DFT results

According to r2SCAN, Ti3W4C7 (R3) has an E_f of -0.4 eV atom⁻¹.
At the r2SCAN+U+rVV10 level, Li2Ni5O6 (No. 166) shows an E_f of -1.4 eV atom⁻¹.
According to r2SCAN, Zr3Ga2 (No. 127) has an E_f of -0.6 eV atom⁻¹.
At the HSE06 level, Cu2ZnHfS4 (No. 121) shows an E_f of -0.9 eV atom⁻¹.
According to r2SCAN+rVV10, Tl2CuVSe4 (No. 31) has an E_f of -0.6 eV atom⁻¹.
According to r2SCAN, Ta2NbVC4 (No. 59) has an E_f of -0.6 eV atom⁻¹.
At the r2SCANh level, Zr2N2Po (No. 137) shows an E_f of -1.6 eV atom⁻¹.
According to r2SCAN, Li2HgIn2S5 (No. 8) has an E_f of -0.9 eV atom⁻¹.
According to r2SCAN+rVV10, Ba3AuO4 (No. 51) has an E_f of -2.3 eV atom⁻¹.
According to r2SCAN+rVV10, Mo13N24 (No. 166) has an E_f of -0.5 eV atom⁻¹.
At the HSE06 level, eulytite-type BGO shows an E_f of -1.5 eV atom⁻¹.
At the r2SCAN level, LiBa2Sr2AgSc2HfO8Te2 (No. 119) shows an E_f of -2.9 eV atom⁻¹.
At the HSE06 level, Al15Ti8IrO40 (No. 6) shows an E_f of -3.0 eV atom⁻¹.
According to r2SCAN, K2C6ON8 (No. 70) has an E_f of -0.3 eV atom⁻¹.
At the r2SCAN+rVV10 level, Ta4HgSe2 (No. 139) shows an E_f of -0.5 eV atom⁻¹.
At the r2SCAN level, ErNi2Al (No. 194) shows an E_f of -0.6 eV atom⁻¹.
According to r2SCAN, Mn10Si9BN20 (No. 82) has an E_f of -1.0 eV atom⁻¹.
According to HSE06, Tb7BiO12 (No. 54) has an E_f of -3.3 eV atom⁻¹.
According to r2SCAN+rVV10, KCuSc2S4 (No. 160) has an E_f of -1.8 eV atom⁻¹.
At the r2SCAN level, CoV3O9 (No. 15) shows an E_f of -2.2 eV atom⁻¹.
According to r2SCAN+U, Cu2VO3 (No. 49) has an E_f of -1.5 eV atom⁻¹.
At the r2SCAN level, LiAlHf2N4 (No. 7) shows an E_f of -1.6 eV atom⁻¹.
According to r2SCAN, Ti7B4C5 (No. 166) has an E_f of -1.0 eV atom⁻¹.
According to r2SCAN+rVV10, RbLaSi2Te2O12 (P-3) has an E_f of -2.3 eV atom⁻¹.